At the HSE06+D3(BJ) level, selenium substituting for sulfur in TeS₂ [C2] (1 in 16) shows a calculated width of the largest electronic gap close to EF of 1.877 eV and a calculated occupied-unoccupied gap of 1.877 eV.
According to DFT-PBEsol, YCu₄P₂ [P4₂/mnm] has a lowest q = 0 optical phonon frequency ν_opt (minus sign if imaginary) of 96.34 cm-1.
At the vdW-DF level, In substituting for Zn (site 2 of 3) in Sr2Zn4AlSn3 [C222] (1 in 12) (remark: doubtful: it includes the strain energy of another functional's geometry) shows a ΔE_sub of 0.3 eV.
According to DFT-r2SCAN, antimony substituting for molybdenum (8-fold site) in a sheet of MoSTe (1 in 12) has an ionisation energy of 5.1 eV.
At the DFT-HSE06 level, a neutral Al-on-In antisite in Zr6InAl [Pm-3] (32-atom cell) shows a density of states within about 0.4 eV of the Fermi energy of 0.904 states/eV per atom.
At the r2SCAN-L level, the (110) surface of RuPtNi2Al2 [P4mm] (9.9 Å film) shows a density of states within about 0.2 eV of the Fermi energy of 0.871 states/eV per atom.
According to optB86b-vdW, InGaAl₄P₂Sb₄ [Cm] (remark: doubtful) has an electron effective mass of 0.19 mₑ.
According to DFT-r2SCAN, the Y₂PdAs₂ (101̄0) surface [P6₃mc] (3.7 Å film) has a density of states within about 0.2 eV of the Fermi energy of 0.246 states/eV per atom.
At the DFT-r2SCAN level, silicon substituting for aluminum (site 3 of 4) in Ru₅Rh₂Al₇ [P2/m] (1 in 14) shows a lattice parameter a of 6.661 angstrom, a length of lattice vector b of 2.969 angstrom, a lattice constant c of 9.401 angstrom, an average of the 8 shortest interatomic distances from the doping site of 2.534 angstrom and a ΔV_atom/V_atom of -0.629 %.
According to DFT-HSE06, copper substituting for molybdenum in MoAl₅ [R3̄c] (1 in 8) has a ΔE_sub of 2.6 eV.
According to vdW-DF3-opt2, the HfV₂P (100) surface [Cmcm] (8.3 Å film) has a density of states within about 0.2 eV of the Fermi energy of 0.867 states/eV per atom.
According to DFT-r2SCAN, CuAg₃Cd₂Si₂S₄Te₄ [C2] has an average volume per atom of 26 Å3/atom.
According to DFT-HSE06, Fe substituting for Ir in L10 VIr [P4/mmm] (1 in 16) (remark: doubtful: the cells may differ in a second way, such as a distortion that only some of them made, so their differences needn't come from the stated change) has a ΔE_sub of 1.9 eV.
At the DFT-r2SCAN level, the InAl₂Sb₃ (100) surface [C2] (13.3 Å film) shows an ionisation energy of 5.0 eV.
At the DFT-PBEsol level, the Ti₃Co₂Ga₃ (101̄0) surface [P6̄2m] (5.7 Å film) shows a specific surface energy of 2.5 J m-2.
At the optB88-vdW level, TiRh₃In₂ [P4/mmm] shows a density of states within about 0.4 eV of the Fermi energy of 0.581 states/eV per atom.
At the DFT-PBEsol level, the Cu₅Ge (100) surface [Cmmm] (5.5 Å film) shows a calculated bandgap of 0.0 eV.
At the AM05 level, a neutral lithium-on-titanium antisite (6-fold site) in LiFeTi₂O₆ [R3] (40-atom cell, from the pure elements) (remark: not the ground state; doubtful: it includes the strain energy of another functional's geometry) shows a defect formation enthalpy ΔHf of 6.3 eV.
At the r2SCAN+rVV10 level, BaCo₂F₆ [P3̄1m] shows a net spin moment of 0.7 μB/atom.
According to r2SCAN+rVV10, FePt₄Ni₄ [I4/mmm] has a formation energy per atom of -0.2 eV per atom.
According to DFT-HSE06, the Cu₇Al₃ (110) surface [C2/m] (3.6 Å film) (remark: doubtful: it includes the strain energy of another functional's geometry) has a specific surface energy of 1.4 J m-2.
According to DFT-HSE06, nickel substituting for magnesium in chalcopyrite MgSiP₂ (1 in 8) has a lattice parameter a of 5.695 angstrom, a lattice constant c of 9.985 angstrom, an average of the 4 shortest interatomic distances from the doping site of 2.308 angstrom and a ΔV_atom/V_atom of -2.678 %.
According to AM05, Sn substituting for Sb (site 1 of 2) in In6NPSb4 [Pmm2] (1 in 8) has a density of states within about 0.4 eV of the Fermi energy of 0.189 states/eV per atom.
At the DFT-PBEsol level, BaAg2SiSe4 [I-42m] shows a formation energy per atom of -0.8 eV per atom.
According to DFT-r2SCAN, Na₃AsS₄ [Pmn2₁] has a median energy of optical excitations of 6.952 eV.
At the DFT-HSE06 level, platinum substituting for aluminum in AgAlS₂ [P3m1] (1 in 9) (remark: doubtful: it includes the strain energy of another functional's geometry) shows a ΔE_sub of 2.8 eV.
According to DFT-PBEsol, IrCo5Al6 [C2/m] has a lattice parameter a of 4.040 angstrom, a length of lattice vector b of 12.12 angstrom and a lattice constant c of 5.714 angstrom.
According to r2SCAN+D3(BJ)-ATM+SOC, a neutral In interstitial in In4AlSb5 [I-4] (40-atom cell, from the pure elements) (remark: doubtful: it includes the strain energy of another functional's geometry) has a defect formation enthalpy ΔHf of 1.7 eV.
According to DFT-HSE06, NpOS [P4/nmm] (remark: doubtful) has a density of states within about 0.2 eV of the Fermi energy of 0.639 states/eV per atom and a spin polarization near the Fermi level of 100 %.
According to DFT-HSE06, palladium substituting for tin in Au₂AgIn₂Sn [P4̄m2] (1 in 4) has a density of states within about 0.4 eV of the Fermi energy of 0.324 states/eV per atom.
At the DFT (LDA) level, TiIrPt [P63/mmc] (remark: doubtful: it includes the strain energy of another functional's geometry) shows a formation energy per atom of -0.8 eV per atom.
According to SG4, CaAuAgIn [F-43m] (remark: without LO-TO splitting) has a top zone-centre optical mode of 209 cm-1.